First-principles data

[r2SCAN] KMn2RhO6 (space group P63/mcm): formation energy per atom = -1.81 eV/atom